Simulation summary

| Formula | Space group | Case | Theory | Average DOS within approximately ±0.4 eV of the Fermi level [states/eV per atom] |
|---|---|---|---|---|
| tetragonal Zr4FeNi | I422, tetragonal | nickel-site copper, site fraction 1/4 | HSE06 | 0.729 |